DFT results

When gaseous ZnEt(iBu) (name: ethyl(isobutyl)zinc) is calculated with ωB97X-D3(BJ), the center–ligand internuclear distance R(Zn–C) is 1.957 Å and the ∠C–Zn–C is 178 degrees.

We ran ωB97X-D3(BJ) on gaseous ZnMe(SiMe3)⁺ (doublet, cation of: methyl(trimethylsilyl)zinc) and found that its center–ligand internuclear distance R(Zn–C) is 1.973 Å, its distance between the zinc and silicon atoms is 2.581 Å and its θ(C–Zn–Si) is 180 degrees.

When Zn(C2H5)2 + SiH4 → Zn(C2H5)(SiH3) + C2H6 (silylation, gas phase) is calculated with ωB97X-D3(BJ), the bond length r(Zn–C) (reactant 1, reacting bond) is 1.96 Å, the MBO of the reacting Zn–C bond in reactant 1 is 0.97, the q(Zn) (Hirshfeld, reactant 1) is 0.48 e, the separation between the H and Si atoms of the second reactant's reacting bond is 1.48 Å and the Mayer's bond order for the reacting hydrogen-silicon bond in the second-listed reactant is 0.96.

We ran PBE0-D3(BJ) on gaseous ZnMe2(NMe3) and found that its R(Zn-C), central atom-ligand is 1.952 Å, its R(Zn-N), central atom-ligand is 2.387 Å, its IAO partial charge of the central Zn atom is 1.22 e and its Bader partial charge on the Zn centre is 0.86 e.

When gaseous ZnMe(SMe)⁻ (doublet, anion of: (methanethiolato)(methyl)zinc) is calculated with ωB97X-D3(BJ) (remark: the ion is at best metastable), the center–ligand internuclear distance R(Zn–C) is 2.038 Å, the distance between the zinc and sulfur atoms is 2.314 Å and the θ(C–Zn–S) is 118 degrees.

We ran PBE0-D3(BJ) on gaseous Zn(nPr)2 and found that its R(Zn-C), central atom-ligand is 1.944 Å, its IAO partial charge of the central Zn atom is 1.14 e and its Bader partial charge on the Zn centre is 0.80 e.

When gaseous [ZnMe2]2 is calculated with PBE0-D3(BJ), the R(Zn-C), central atom-ligand is 1.928 Å, the IAO partial charge of the central Zn atom is 1.17 e, the Bader partial charge on the Zn centre is 0.81 e and the interatomic distance between the two central atoms is 3.107 Å.

When gaseous ZnEt(iBu)⁺ (doublet, cation of: ethyl(isobutyl)zinc) is calculated with ωB97X-D3(BJ), the center–ligand internuclear distance R(Zn–C) is 2.058 Å and the ∠C–Zn–C is 177 degrees.